At the r2SCAN+rVV10 shifted to the HSE06 gap level, orthorhombic HgH2SeBr2 [Cmc2_1, #36] shows a static index of refraction (electronic only) of 2.15, a high-frequency relative permittivity of 4.62, a real part of the complex refractive index at 589 nm of 2.26, a birefringence in the long-wavelength limit of 0.147, a birefringence value (Δn) at λ = 589 nm of 0.157 and an Abbe number Vd of 12.

At the r2SCAN+rVV10 shifted to the HSE06 gap level, LiCdTeI [R3m] shows a static index of refraction (electronic only) of 2.24, a high-frequency relative permittivity of 5.02, a real part of the complex refractive index at 589 nm of 2.45, a birefringence in the long-wavelength limit of 0.167, a birefringence value (Δn) at λ = 589 nm of 0.305 and a direct absorption onset at α = 1 μm⁻¹ of 2.33 eV.

According to r2SCAN shifted to the HSE06 gap, cubic K2NaInH6 [Fm-3m, #225] has a static index of refraction (electronic only) of 1.81, a high-frequency relative permittivity of 3.27, a real part of the complex refractive index at 589 nm of 1.86, a direct absorption onset at α = 1 μm⁻¹ of 4.41 eV, a calculated absorption threshold measured from the band-gap energy of 2.20 eV and a direct absorption onset at α = 10 μm⁻¹ of 5.42 eV.

According to r2SCAN+U shifted to the HSE06 gap, tetragonal NiTaO4 [I4_1md, #109] has a static index of refraction (electronic only) of 2.72, a high-frequency relative permittivity of 7.42, a real part of the complex refractive index at 589 nm of 3.86, a birefringence in the long-wavelength limit of 0.113, a birefringence value (Δn) at λ = 589 nm of 0.181 and a direct absorption onset at α = 1 μm⁻¹ of 2.14 eV.